Q: What does RPBE ΔSCF on r2SCAN+rVV10 geometries give for an O atom (bonded to C, and to Cu of the surface; accepting an H bond from O) of intact adsorbed 2,2,6,6-tetramethyl-3,5-heptanedione (enol) on bare (111)-oriented copper surface (θ = 0.67 nm⁻²) (remark: not checked against measurements)?
A: The core-level O 1s binding-energy shift (relative to O bonded to C in gaseous Hthd, after adding the adsorbate-free surface's work function) is -0.99 eV.

Q: What does HSE06 ΔSCF give for an O atom (bonded to 1 Si at 1.64 Å, 1 Hf at 2.16 Å and 1 Zr at 2.20 Å; 3.1 Å from the defect's centre; 0.1 Å into the orthorhombic Hf0.5Zr0.5O2 from the interface) at an O vacancy with added 2 H (charge +2; at the interface) in a stack of Hf₀.₅Zr₀.₅O₂ (orthorhombic, (100) orientation) on SiO₂ (amorphous) (remark: atoms' shifts narrowly missed their lab check; one small model of the interface; the alloy is an ordered stand-in)?
A: The ΔBE O 1s vs. the mean reference line in pristine orthorhombic Hf₀.₅Zr₀.₅O₂ is 1.20 eV.

Task: estimate the PBEsol ΔSCF on r2SCAN geometries result for the Zr–vacancy complex (ZrLa–VO) in hexagonal La₂O₃ (charge +3, on the O site with 4 La at 2.37 to 2.45 Å, atom: O with 1 Zr at 2.17 Å and 4 La at 2.65 to 2.83 Å, 2.2 Å from the defect) (remark: such values missed their lab check).
Answer: O 1s binding energy shift with respect to the corresponding site in the pristine bulk 0.62 eV and O 1s XPS chemical shift vs. the mean of all oxygen sites in the defect-free crystal 0.36 eV